BaCd₂Sn₂ (space group I4/mmm); r2SCAN; hyperbolic window width ΔE: 0.27 eV; chroma C*: 0.00; L*: 79; CIELAB a*: 0.00; b*: 0.00; plasma energy (minimum over polarisation directions): 2.80 eV
KAuPo (space group I-4m2); r²SCAN+rVV10; average volume per atom: 32.8 Å³ per atom